DFT results

According to HSE06, F on Se's site in CsTbZnSe3 [Cmcm] (site 8f at 0 0.38 0.56) (remark: 4f levels left out) has a charge-state transition level (+1/-1) referenced to the VBM of 2.23 eV and a charge-state transition level (+1/-1) under the CBM of 0.76 eV.
At the r2SCAN with HSE06 band edges level, an Al-on-Sn substitution in Ca₂PtSnO₆ [P2₁/c] (remark: further charges may be stable) shows an acceptor ionization energy (0/-1) of 0.45 eV and a charge-state transition level (0/-1) under the CBM of 2.31 eV.
According to r2SCAN+rVV10 with HSE06 band edges, the Cu vacancy in La₃Cu₃Bi₄ [I4̄3d] has an acceptor ionization energy (0/-1) of 0.01 eV and a charge-state transition level (0/-1) under the CBM of 0.52 eV.
At the r2SCAN with HSE06 band edges level, a Ca-on-Y substitution in orthorhombic YF₃ (remark: further charges may be stable) shows an acceptor ionization energy (0/-1) of 2.19 eV and a charge-state transition level (0/-1) under the CBM of 8.07 eV.
According to DD-RSH-CAM, a Ca-on-Ge antisite in post-titanite CaGe₂O₅ (site multiplicity 4, Wyckoff letter h, frac. coords 0.11 0.65 0.5) (remark: further charges may be stable) has an acceptor ionization energy (0/-1) of 2.22 eV, a charge-state transition level (0/-1) under the CBM of 4.21 eV, a charge-state transition level (-1/-2) referenced to the VBM of 3.13 eV and a charge-state transition level (-1/-2) under the CBM of 3.30 eV.
At the DD-RSH-CAM level, the C vacancy in C₁₅H₁₃F [Cc] (site at 0.05 0.09 0.11, multiplicity 4, Wyckoff letter a) (remark: further charges may be stable) shows an acceptor ionization energy (0/-1) of 5.56 eV, a charge-state transition level (0/-1) under the CBM of 0.27 eV, a charge-state transition level (-1/-2) referenced to the VBM of 5.59 eV and a charge-state transition level (-1/-2) under the CBM of 0.23 eV.
According to HSE06, Mg on In's site in BiInS3 [P21/m] has a charge-state transition level (+1/-1) referenced to the VBM of 0.47 eV and a charge-state transition level (+1/-1) under the CBM of 1.50 eV.
At the r2SCAN level, a Li-on-Al substitution adjacent to a Si-on-Al substitution in 2H-AlN shows a charge-state transition level (+1/0) referenced to the VBM of 0.20 eV and an acceptor ionization energy (0/-1) of 0.89 eV.
At the HSE06 level, the Ca vacancy adjacent to H in an interstitial position in fluorite CaF₂ shows an acceptor ionization energy (0/-1) of 1.50 eV and a charge-state transition level (0/-1) under the CBM of 7.95 eV.
At the HSE06 level, Si vacancy in ZrSiO4 [I41/amd] shows a charge-state transition level (+2/+1) referenced to the VBM of 1.35 eV, a charge-state transition level (+2/+1) under the CBM of 5.10 eV, a charge-state transition level (+1/0) referenced to the VBM of 1.70 eV, a donor ionization energy (+1/0) of 4.75 eV, an acceptor ionization energy (0/-1) of 2.49 eV and a charge-state transition level (0/-1) under the CBM of 3.96 eV.
At the DD-RSH-CAM level, the Se vacancy in tetradymite-type Bi₂Te₂Se [R3̄m] (remark: further charges may be stable) shows a charge-state transition level (+2/+1) referenced to the VBM of 0.58 eV, a charge-state transition level (+2/+1) under the CBM of 0.00 eV, a charge-state transition level (+1/0) referenced to the VBM of 0.58 eV and a donor ionization energy (+1/0) of 0.00 eV.
At the r2SCAN+rVV10 with HSE06 band edges level, N vacancy in BN [P63/mmc] (remark: The perfect crystal gains by a distortion that a defect or a carrier set off in another calculation, so it is probably unstable at 0 K, and these numbers are for the undistorted form; From another starting structure this defect rearranged the whole cell, so a lower form exists, its energies are upper limits, and its levels may be wrong) shows a charge-state transition level (+1/0) referenced to the VBM of 2.82 eV, a donor ionization energy (+1/0) of 1.95 eV, an acceptor ionization energy (0/-1) of 3.98 eV and a charge-state transition level (0/-1) under the CBM of 0.78 eV.